Computed values

amorphous InGaZnO$_4$ quenched at 270 K/ps, In atom (bonded to 6 O at 2.12 to 2.38 Å), undefected host, quenched structure no. 6 / HSE06 on r2SCAN geometries (remark: such values missed their lab check, which had only other elements; a learned potential made the glass) / ¹¹⁵In nuclear quadrupole coupling constant (C_Q): -233 MHz